Simulation summary

[DFT-HSE06] amorphous Ga-Zn-O with Ga:Zn = 1:5, O vacancy (charge +1; the missing O was bonded to 4 Zn; nearest metals Zn at 1.5 Å, Zn at 2.0 Å, Zn at 2.0 Å, Zn at 2.9 Å and Zn at 3.5 Å) (remark: not checked against measurements; a learned potential made the glass): excess energy over the mean of the next higher and next lower charge states (positive means never the ground state) = 0.23 eV
[DFT-HSE06] amorphous In-Ga-O with In:Ga = 1:2, O vacancy holding one H (charge 0; as H on metal; the missing O was bonded to 1 In and 2 Ga; nearest metals Ga at 1.6 Å, Ga at 1.7 Å, In at 2.9 Å, Ga at 3.1 Å and Ga at 3.2 Å) (remark: not checked against measurements; a learned potential made the glass): excess energy over the mean of the next higher and next lower charge states (positive means never the ground state) = 1.17 eV
[DFT-HSE06] amorphous In-Ga-Zn-O (In:Ga:Zn = 1:1:4), O vacancy (charge +1; the missing O was bonded to 4 Zn; nearest metals Zn at 2.0 Å, Zn at 2.1 Å, Zn at 2.2 Å, Zn at 3.2 Å and Zn at 3.3 Å) (remark: not checked against measurements; a learned potential made the glass): excess energy over the mean of the next higher and next lower charge states (positive means never the ground state) = 1.11 eV
[DFT-HSE06] amorphous Ga-Zn-O with Ga:Zn = 1:1, O vacancy (charge +1; the missing O was bonded to 1 Ga and 2 Zn; nearest metals Ga at 1.6 Å, Zn at 1.9 Å, Zn at 1.9 Å, Zn at 3.4 Å and Zn at 3.5 Å) (remark: not checked against measurements; a learned potential made the glass): excess energy over the mean of the next higher and next lower charge states (positive means never the ground state) = 1.55 eV
[DFT-HSE06] glassy InGaZnO4, O vacancy (charge +1; the missing O was bonded to 2 Ga and 1 Zn; nearest metals Ga at 2.3 Å, Zn at 2.7 Å, Ga at 3.2 Å, Ga at 3.3 Å and Zn at 3.5 Å) (remark: not checked against measurements; a learned potential made the glass): excess energy over the mean of the next higher and next lower charge states (positive means never the ground state) = 0.85 eV
[DFT-HSE06] amorphous Ga-Zn oxide (Ga:Zn = 5:1), O vacancy holding one H (charge 0; as H on metal; the missing O was bonded to 3 Ga; nearest metals Ga at 1.8 Å, Ga at 1.9 Å, Ga at 2.8 Å, Ga at 2.9 Å and Zn at 3.4 Å) (remark: not checked against measurements; a learned potential made the glass; the structure isn't a minimum in HSE06): excess energy over the mean of the next higher and next lower charge states (positive means never the ground state) = 1.78 eV